Crystal & Symmetry & Case & Functional & Remark & Result \\
\hline
triclinic C4H8Li2O8 & P-1 & C vacancy (V_C), Wyckoff site 2i, x = 0.38, y = 0.84, z = 0.17 & r²SCAN+rVV10 with HSE06 band edges & further charges may be stable & charge-state transition level (+2/0) referenced to the VBM 1.66 eV; charge-state transition level (+2/0) under the CBM 4.78 eV; charge-state transition level (0/-1) referenced to the VBM 4.97 eV; charge-state transition level (0/-1) under the CBM 1.48 eV; charge-state transition level (-1/-2) referenced to the VBM 5.08 eV; charge-state transition level (-1/-2) under the CBM 1.37 eV \\
monoclinic CsKZrS3 & C2/c & Cs-on-K antisite defect (Cs_K), optimal growth conditions for forming the defect & r²SCAN+rVV10 with HSE06 band edges & - & formation energy with the Fermi level at midgap 0.46 eV \\
cubic Zn4TeSe3 & P-43m & Te-on-Zn antisite defect (Te_Zn) & HSE06 & - & charge-state transition level (-1/-2) referenced to the VBM 1.86 eV; charge-state transition level (-1/-2) under the CBM 0.27 eV \\
tetragonal MgGa2SiAs4 & I-42m & Ga vacancy (V_Ga) & HSE06 & further charges may be stable & charge-state transition level (+3/+1) referenced to the VBM 0.13 eV; charge-state transition level (+3/+1) under the CBM 1.42 eV; charge-state transition level (+1/-2) referenced to the VBM 0.85 eV; charge-state transition level (+1/-2) under the CBM 0.70 eV; charge-state transition level (-2/-3) referenced to the VBM 1.13 eV; charge-state transition level (-2/-3) under the CBM 0.42 eV \\
Cu2TiSe3 & C2/m & As on Se's site, site 4i at 0.24 0 0.21 & r²SCAN with HSE06 band edges & - & number of unpaired electrons in the 0 charge state 1; number of unpaired electrons in the -1 charge state 0.00 \\
Sc5Zr4N10 & C2/m & (001) surface, ending in ScN over ScN and ScN & r²SCAN & - & work function 2.61 eV \\
hexagonal niobium(IV) telluride & P6_3/mmc & layer: kind 2 of 2 & HSE06 & - & computed monolayer band gap 0.41 eV \\
B82-Zr2Al & - & Nb as a dilute alloying solute & r²SCAN & it replaces Zr & E_sol at the solubility limit 0.26 eV; solute relaxation volume -6.2 Å³ per solute atom; strongest solute–vacancy binding energy among neighboring sites 0.07 eV \\